optB88-vdW//rev-vdW-DF2 run on the reaction CH3CC* → CH3C* + C* on Rh(111) (remark: not checked against measurements) finished: ΔEr (each adsorbed species calculated separately) = -0.57 eV
scalar-relativistic PBE0 run on isolated neutral Te–Te atom pair, zero of energy at infinitely separated atoms, lowest electronic state obtained (remark: not checked against measurements) finished: two-body interaction energy at 2.4 Å separation = -2.840 eV
transition-state theory on optB88-vdW//r2SCAN+rVV10 run on amorphous SiO2 with 4.1 OH/nm², reaction [CHO2]* + HfCp(NMe2)3 → NMe2* + [CHO2]Hf(C5H5)(NMe2)2 (HfCp(NMe2)3 = (cyclopentadienyl)tris(dimethylamido)hafnium) at a full inhibitor layer of HCOOH (bound by HCOOH + OH* → CHO2* + H2O; 4.1 per nm²), less one molecule per cell,, lateral cell area 1.45 nm², under 10 Pa of gas (remark: not checked against measurements; from a constrained structure, not a true saddle; one patch of a glass that a learned potential made; the slab has a lower form; with estimated vibrations) finished: log10 k_fwd (k_fwd in s⁻¹, adsorbed reactant) at 250 °C = 1.8
rev-vdW-DF2 with HSE06 band edges run on cubic diamond (carbon), F at a substitutional site (FC), atoms exchanged with reservoirs of the pure elements (remark: not checked against measurements) finished: defect formation energy E^f for a mid-gap Fermi level = 7.15 eV, most stable charge state with the Fermi level at midgap = 0.00 e
PBEsol + Boltzmann transport run on bcc W(110) under a thin melt-quenched Al2O3 layer, layer of 48 atoms per nm², mean of 2 samples, 114 Å² surface cell (remark: the same calculation in r2SCAN missed its lab check; a learned potential made the layer) finished: diffusivity of surface scattering, 1 - p (0 if perfectly specular) = 0.553, Δρ·d per surface, thick-film limit, averaged over current directions = 7.43 μΩ cm nm, dρ/d(1/t) per surface in the thick-film limit, J ∥ [001] = 8.32 μΩ cm nm, dρ/d(1/t) per surface in the thick-film limit, J ∥ [1-10] = 6.53 μΩ cm nm
rev-vdW-DF2 run on one Pb atom on a free-standing pristine TaS2 monolayer with the trigonal prismatic 1H structure, at the saddle point for penetration through the sheet finished: normal distance to the central plane of the 2D layer = 0.84 angstrom, QB(Pb) = 0.67 e, local magnetic moment on the Pb atom from Hirshfeld partitioning = 0.00 μ_B, net spin moment = 0 μ_B, distance of closest approach between Pb and S atoms = 2.40 angstrom, distance of closest approach between Pb and Ta atoms = 2.69 angstrom
HSE06 on r2SCAN+rVV10 geometries run on polar Pca2₁ phase of ZrO2 with 6.25 cat.% Y and compensating vacancies on 1.56% of O sites, uniform switching with polar-spacer interchange, (111) film, ε_biax = +2%, one quasirandom Zr30Y2O63 cell (remark: not checked against measurements) finished: polarization reversal barrier = 13.3 meV per formula unit
ωB97M-V/C-PCM//B3LYP-D4 with no outer waters run on aqueous-phase addition reaction [MoO2F4]²⁻ + HF → [MoOF5(OH)]²⁻ (remark: not checked against measurements, and ωB97M-V/SMD's mean absolute error on binding constants is 8.1 log units) finished: log K at 25 °C = -12.2
B2GP-PLYP-D3(BJ)//ωB97X-D3(BJ) run on the gas-phase ion-pair formation e⁻ + ZrF4(PMe3) → ZrF3(PMe3)⁺ + F⁻ + e⁻ (remark: not checked against measurements) finished: thermochemical threshold at 0 K = 8.79 eV
r2SCAN+rVV10 run on Zn-Ti co-doped wurtzite AlN with 8.33% Zn and 8.33% Ti on the cation sites, (0001) film, 0% biaxial strain, one Al40Zn4Ti4N48 SQS finished: effective number of nearest neighbors of Al = 4.0, average bond distance of Al to its bonded neighbors = 1.889 angstrom, effective number of nearest neighbors of Zn = 4.0, average bond distance of Zn to its bonded neighbors = 2.026 angstrom, effective number of nearest neighbors of Ti = 4.0, average bond distance of Ti to its bonded neighbors = 1.922 angstrom
PBEsol run on In at the fcc Cu Σ17(410)[001] symmetric tilt grain boundary, solute coverage of one atom per 0.79 nm² (remark: only its sign in r2SCAN was checked against measurements) finished: Rice-Wang strengthening energy per solute atom (positive = strengthening, negative = embrittling), solute left at its as-cleaved site = -0.06 eV
r2SCAN+rVV10//rev-vdW-DF2 run on CHC adlayer on the Al/Sc-terminated Al3Sc(111) surface, simulation cell of 1.16 nm² in the surface plane (remark: not checked against measurements; the surface itself rearranges; may be far too high, as forms that rebuild the surface were set aside) finished: average formation energy per adsorbed species at 10.3 per square nanometre, relative to CH4 and H2 in the gas phase = 4.00 eV
r2SCAN+rVV10 run on bare Mo(110), Zr atom (bonded to 4 N) of intact adsorbed Zr(NMe2)4, coverage 0.89 per nm² finished: minimum bond distance r_min(Zr–N) = 2.09 angstrom, Zr-N bond length (max) = 2.22 angstrom, height above the topmost non-hydrogen atom of the adsorbate-free surface = 2.7 angstrom
rev-vdW-DF2 run on Ir(CH2CHCH2)3 on the (111) surface of iridium precovered with 3.7 CH3C species per nm², simulation cell of 1.61 nm² in the surface plane finished: d_min(C–Ir), adsorbate C to surface Ir = 2.15 angstrom, longest Ir–C bond in the adsorbed species = 2.18 angstrom, maximum C-C bond length within the adsorbate = 1.48 angstrom
optB86b-vdW on r2SCAN geometries run on dimolybdenum nitride (space group No. 141), vacancy-mediated migration of Al, substitutional on the Mo site, paired with V_Mo (remark: the same calculation in r2SCAN missed its lab check; the host's order may not be its lowest; the perfect host can distort, which makes this less sure; may not be converged with the cell's size) finished: activation energy of diffusion at a fixed vacancy concentration = 2.68 eV
B3LYP-D4/C-PCM run on fourth intermediate in the aqueous cleavage of the Si-N bond of Si(OSiH3)2(NH2)-NHSiH3 (a cluster model of silicon oxynitride) by water (helped by H3PO4), 3 further explicit waters, etchant at 1 mol/L, associative path; at this point: adduct finished: length of the Si–N bond to the leaving group = 1.971 angstrom
harmonic transition-state theory on optB88-vdW//rev-vdW-DF2 run on elementary step *H2O → *OH + *H on tetragonal-phase MoSi2(110) with mixed Mo/Si termination (remark: the same calculation in rev-vdW-DF2 missed its lab check on barriers) finished: log₁₀ of the forward rate constant kf (s⁻¹) at 200 °C = 3.5, log₁₀ of the forward rate constant kf (s⁻¹) at 300 °C = 5.0, log₁₀ of the forward rate constant kf (s⁻¹) at 400 °C = 6.1, log10(k_rev/s⁻¹) at 300 °C, per site at unit coverages = 1.1, log10 of the reaction probability per gas-surface collision at 300 °C = -4.3
LAK on r2SCAN geometries run on a-InGaZnO4 (low density, 5.53 g/cc), O atom (bonded to 3 Ga at 1.80 to 1.95 Å), sample 7, generated by quenching, no defect introduced (remark: such values missed their lab check; a learned potential made the glass) finished: NQCC C_Q for ¹⁷O = 4.32 MHz
transition-state theory on optB88-vdW//r2SCAN+rVV10 run on bare TiN(100), reaction [C4H9S]* + Mo(C6H6)2 → [C4H9S]Mo(C6H6)* + C6H6 at a full inhibitor layer of butanethiol (bound by BuSH → C4H9S* + ½ H2; 5.6 per nm²), 1.78 nm² cell, gas at 10 Pa (remark: not checked against measurements; a structure isn't fully relaxed; from a constrained structure, not a true saddle; its electronic state is in doubt; the final products' energy is unknown; the reference layer relaxed to a lower form; with estimated vibrations) finished: log10 of the net rate per site in s⁻¹ at 150 °C, ignoring competing reactions = -63.2, log10 of the net rate per site in s⁻¹ at 250 °C, ignoring competing reactions = -51.1, log10 of the net rate per site in s⁻¹ at 350 °C, ignoring competing reactions = -42.8
HSE06 run on monoclinic Hf0.5Zr0.5O2, space group P21/c, with Si substituted on 3.12% of the cation sublattice, zero stress, one Zr16Hf15SiO64 special quasirandom structure (SQS) (remark: not checked against measurements) finished: calculated bandgap energy (counting any defect levels) = 5.47 eV
ωB97X-D3(BJ) run on gaseous CuCl(thf)⁺, doublet, cation of: chloro(tetrahydrofuran)copper finished: Cu–Cl separation = 2.028 angstrom, Cu–O separation = 1.856 angstrom, θ(Cl–Cu–O) = 178 °
rev-vdW-DF2 run on Ni adatom on freestanding monolayer 1T-HfSe2 (remark: not checked against measurements) finished: binding energy of the free neutral atom to the sheet (positive if bound) = 4.26 eV
r2SCAN run on O vacancy near the monoclinic-HfO2(001)/amorphous-SiO2 interface, 2.2 Å into the amorphous SiO2 from interface 1, total charge 0, reaction: among the atoms of Si-Si + a free H atom, a step that breaks Si-Si and Si-O and forms Si-H (remark: one path at one site in one model; a more direct path may be much lower; not checked against measurements) finished: back-reaction barrier, Eb,rev = 1.35 eV
r2SCAN + T-matrix and Boltzmann transport run on cubic boron arsenide, N at the As position (NAs), 1×10²⁰ defects per cm³ in the -1 charge state, 1 unpaired spin each, N displaced from the lattice site, without phonon-carrier scattering (remark: this method missed its lab check on dopants that give free carriers; leaves out scattering by the defect's spin or reorientation) finished: mean rate of pure mass-difference scattering of phonons by defects at 1.5 THz = 0.14 ns⁻¹, mean rate of pure mass-difference scattering of phonons by defects at 2 THz = 0.42 ns⁻¹, mean rate of pure mass-difference scattering of phonons by defects at 3 THz = 2.0 ns⁻¹, mean rate of pure mass-difference scattering of phonons by defects at 4 THz = 6.7 ns⁻¹, mean rate of pure mass-difference scattering of phonons by defects at 6 THz = 38 ns⁻¹, mean rate of pure mass-difference scattering of phonons by defects at 8 THz = 61 ns⁻¹